Task: estimate the PBEsol result for the monoclinic hafnia (001) surface (slab thickness = 10.5 Å) (remark: doubtful: the cells may differ in a second way, such as a distortion that only some of them made, so their differences needn't come from the stated change).
Answer: electron affinity (EA) 3.04 eV
In the lab, HfO2 (phase not stated) shows an electron affinity of 2.7 eV.

Task: estimate the r2SCAN result for the zincblende mercury selenide (110) surface (slab thickness = 17.4 Å).
Answer: electron affinity (EA) 5.16 eV

Q: What does PBE+D3(BJ) give for a sheet of Bi2Sb4Te9 (C2/m) (2 layers)?
A: The electron affinity (EA) is 4.33 eV.

Q: What does revTPSS give for the (110) surface of zinc-blende HfC (F-43m) (10.7 Å film)?
A: The electron affinity (EA) is 2.89 eV.

Task: estimate the WC result for the rhombohedral AgLi<sub>3</sub>PCl (11-20) surface (R3m, no. 160) (slab thickness = 7.1 Å).
Answer: electron affinity (EA) 2.63 eV

Q: What does PBE give for the (11-20) surface of rhombohedral CdZnS<sub>2</sub> (cadmium zinc sulfide) (R3m, no. 160) (slab thickness = 4.0 Å)?
A: The electron affinity (EA) is 3.72 eV.

Q: What does PBE+D3 give for the α-gallium(III) oxide (10-11) surface (slab thickness = 8.4 Å)?
A: The electron affinity (EA) is 5.55 eV.
When Ga2O3 (C2/m) is measured, the electron affinity is 4 eV (approximate).

Q: What does PBE give for a freestanding sheet of ScBiSTe<sub>2</sub> (remark: doubtful)?
A: The electron affinity (EA) is 4.89 eV.

Q: What does RPBE+D3 give for the beta-beryllium oxide (001) surface (slab thickness = 6.7 Å)?
A: The electron affinity (EA) is 0.58 eV.
Experimentally, BeO (P63mc) has an electron affinity of 1.5 eV.

Q: What does LDA give for the (110) surface of tetragonal HfSiO<sub>4</sub> (hafnium silicate) (I4<sub>1</sub>/amd, no. 141) (slab thickness = 9.2 Å)?
A: The electron affinity (EA) is 3.68 eV.

Q: What does HSE06 give for the rhombohedral RbCsClI (11-20) surface (R3m, no. 160) (slab thickness = 5.1 Å)?
A: The electron affinity (EA) is 1.37 eV.

Q: What does PBE give for the tetragonal AlGa<sub>4</sub>P<sub>2</sub>As<sub>3</sub> (100) surface (I-4m2, no. 119) (slab thickness = 7.9 Å)?
A: The electron affinity (EA) is 4.09 eV.

Task: estimate the LDA result for a freestanding sheet of monoclinic PtSnS<sub>2</sub>Se<sub>2</sub> (Pm, no. 6) (N = 3 layers) (remark: doubtful).
Answer: electron affinity (EA) 4.77 eV

Q: What does rev-vdW-DF2 give for a freestanding sheet of hexagonal BAs (boron arsenide) (P6<sub>3</sub>/mmc, no. 194) (N = 2 layers)?
A: The electron affinity (EA) is 4.84 eV.

Task: estimate the PBE+D3(BJ) result for the (11-20) surface of rhombohedral GaAlO<sub>3</sub> (gallium aluminum oxide) (R3c, no. 161) (slab thickness = 4.9 Å).
Answer: electron affinity (EA) 4.85 eV

Task: estimate the vdW-DF-cx result for the (100) surface of MgTaNbO6 (P-421m) (4.7 Å film).
Answer: electron affinity (EA) 4.81 eV

Task: estimate the BLYP+D3(BJ) result for a freestanding sheet of rhombohedral InGaSe<sub>2</sub> (indium gallium selenide) (R3m, no. 160) (N = 2 layers) (remark: doubtful).
Answer: electron affinity (EA) 4.56 eV

Task: estimate the PW91 result for the (010) surface of orthorhombic Sc<sub>2</sub>Se<sub>3</sub> (scandium(III) selenide) (Pnma, no. 62) (slab thickness = 3.8 Å).
Answer: electron affinity (EA) 4.06 eV

Q: What does PBE give for a (100) film of MgSiO3 (about 10 Å thick (on the ordered crystal's own axes), with Sn for the outermost Si)?
A: The electron affinity (EA) is 4.02 eV.

Q: What does PBEsol give for the tetragonal lithium indium oxide (100) surface (slab thickness = 6.5 Å)?
A: The electron affinity (EA) is 3.64 eV.

Task: estimate the PBEsol result for the anatase-type zirconium dioxide (001) surface (I4<sub>1</sub>/amd, no. 141) (slab thickness = 10.8 Å).
Answer: electron affinity (EA) 2.88 eV
In the lab, ZrO2 (phase not stated) shows an electron affinity of 2.5 eV.

Q: What does HSE06 give for the rhombohedral Mg<sub>4</sub>SiGe (11-20) surface (R-3m, no. 166) (slab thickness = 9.0 Å)?
A: The electron affinity (EA) is 3.09 eV.

Q: What does HSE06 give for the wurtzite gallium antimonide (10-10) surface (P6<sub>3</sub>mc, no. 186) (slab thickness = 11.2 Å)?
A: The electron affinity (EA) is 3.82 eV.
Measurements on GaSb (cubic, F-43m) find an electron affinity of 4.06 eV (300 K).

Task: estimate the revPBE result for a thin film exposing the (001) face of Sc<sub>2</sub>InN<sub>3</sub> (scandium indium nitride) (thickness ≈ 10 Å, indexed as {110} in the underlying cubic cell).
Answer: electron affinity (EA) 2.52 eV

Q: What does HSE06 give for the alpha-cristobalite silica (001) surface (P4<sub>1</sub>2<sub>1</sub>2, no. 92) (slab thickness = 10.7 Å)?
A: The electron affinity (EA) is 4.06 eV.
In the lab, SiO2 (amorphous) shows an electron affinity of 0.9 eV (298 K).

Q: What does PBE give for the (110) surface of monoclinic Lu<sub>2</sub>Si<sub>2</sub>O<sub>7</sub> (lutetium pyrosilicate) (C2/m, no. 12) (slab thickness = 16.0 Å)?
A: The electron affinity (EA) is 2.50 eV.

Q: What does HSE06@PBE give for the monoclinic sodium hydroxide (010) surface (slab thickness = 8.4 Å)?
A: The electron affinity (EA) is 1.34 eV.

Task: estimate the PBEsol result for the alpha-tin monosulfide (010) surface (slab thickness = 8.1 Å).
Answer: electron affinity (EA) 4.06 eV
Experimentally, SnS (Pnma) has an electron affinity of 3.65 eV (single crystal, 300 K, XPS and IPES).

Q: What does PBE give for the trigonal Si<sub>2</sub>GeSn (11-20) surface (P3m1, no. 156) (4.1 Å layer with hydrogen surface passivation)?
A: The electron affinity (EA) is 2.74 eV.

Q: What does LDA give for the 2H-aluminum phosphide (11-20) surface (slab thickness = 3.9 Å)?
A: The electron affinity (EA) is 3.98 eV.

Task: estimate the LDA result for the B1 lead(II) sulfide (001) surface (slab thickness = 5.9 Å).
Answer: electron affinity (EA) 3.15 eV
When PbS (Fm-3m) is measured, the electron affinity is 4.6 eV (300 K).

Task: estimate the PBE0@PBE result for a sheet of AsSbBr3I3 (remark: doubtful).
Answer: electron affinity (EA) 3.33 eV